Simulation summary

fluorinated wurtzite ZnO(0001), with 5.6 bridging F per nm², recoil ejection of ZnF from the surface, outward-normal kick to the whole ZnF group incl. shared ligands, 3 Zn-O, 1 Zn-F and 2 F-Zn bonds to the surface, Zn 1.10 Å below the highest atom, 1.08 nm² cell, 0 K, one trajectory, 6.233 eV recoil
functional: r²SCAN molecular dynamics
remark: may be off, as the trajectory didn't conserve energy well
polar ejection angle θ of ZnF2 at the moment of escape: 17 degrees
in-plane centre-of-mass kinetic energy of the ZnF2 group as it comes free: 0.03 eV
rovibrational kinetic energy of ZnF2 as it clears the surface: 0.46 eV
slab kinetic energy as ZnF2 clears the surface: 0.69 eV
maximum slab-atom displacement d_max as the ZnF2 clears the surface: 0.43 Å

Pca2₁ ZrO2 with an uncompensated oxygen-vacancy concentration of 1.56% of the O sublattice, (111) film, in-plane strain +2% (biaxial), Zr32O63 cell, uniform P → −P path via the tetragonal structure
functional: r²SCAN
remark: the same calculation in r2SCAN+rVV10 missed its lab check; real films switch at far lower fields
theoretical intrinsic coercivity from the steepest slope of the polarization-reversal path, forward: 7.4 MV/cm
intrinsic switching field from the maximum slope of the energy path, backward: 7.4 MV/cm

gaseous SiEt, name: ethylsilicon
functional: binary-encounter-Bethe (BEB) theory on G0W0 levels//ωB97X-D3(BJ)
remark: not checked against measurements
electron energy at the ionization cross section maximum: 60 eV

reaction of Zr(OH)3Cl with H2O to form Zr(OH)4 and HCl in the gas phase
functional: ωB97X-D3(BJ)
ΔSr(T = 298 K, P = 1 bar): 11.0 J/(mol K)
ΣZPE(products) − ΣZPE(reactants): -12.4 kJ mol⁻¹

a-ZrSiO4, reaction Si-O + H2 → Si-H + H-O of one molecule with one Si-O bond, at a representative 1.65 Å Si–O bond, with the attacked Si coordinated by 4 O, and the leaving O by 1 Si and 2 Zr at 98° and 139° to that bond
functional: r²SCAN+rVV10
remark: barely checked against measurements; a learned potential made the glass; probably about 0.2 eV too low, to judge by coupled cluster on molecules; the search is unsure in glasses with a metal; the attacked bond doesn't fully break
ETS (vs. free gas + empty glass): 2.50 eV

amorphous oxide of Ga and Zn in the atomic ratio 1:1, O atom (bonded to 2 Ga and 1 Zn; 3.67 Å from the defect) at interstitial H (charge +1; as a hydroxyl; nearest metals Zn at 2.5 Å, Ga at 2.5 Å, Zn at 2.5 Å, Zn at 2.6 Å and Ga at 2.8 Å)
functional: LAK on r²SCAN geometries
remark: such values missed their lab check; a learned potential made the glass; includes a lasting rearrangement of the glass
nuclear quadrupole coupling constant C_Q of ¹⁷O: 5.39 MHz

ferroelectric orthorhombic (Pca2_1) Hf0.5Zr0.5O2(111) sandwiched between short-circuited Ir(111) electrodes, 6 cation planes thick, ordered alloy, fcc Ir strained to fit the film, abrupt single-domain model, polarization counted from cubic fluorite, polarized from bottom to top, with one O vacancy just above cation plane 4 from the bottom (by its place in the cubic fluorite), on a site that is fourfold in the bulk, one per 45 Å², neutral cell, planes counted from the interface that the polarization points away from
functional: r²SCAN+rVV10
remark: not checked against measurements
average cation Bader charge in cation layer 1: 2.60 e
average cation Bader charge in cation layer 2: 2.67 e
average cation Bader charge in cation layer 3: 2.67 e
average cation Bader charge in cation layer 4: 2.50 e
average cation Bader charge in cation layer 5: 2.62 e
average cation Bader charge in cation layer 6: 2.53 e

zinc-blende Ge0.5Si0.5, Au_i center, ordered model, q = +1, n_def = 1×10²⁰ cm⁻³, T = 300 K, BTE-RTA without phonon-carrier scattering
functional: r²SCAN + T-matrix and Boltzmann transport
remark: this method missed its lab check on dopants that give free carriers; may not be converged in the phonon mesh; the real, disordered material conducts heat much less well; rough, as an atom is too loosely held to be harmonic
phonon frequency f_50 at 50% of the accumulated κph: 2.1 THz
phonon mean free path ℓ at which the normalised accumulated κ is 50%: 74 nm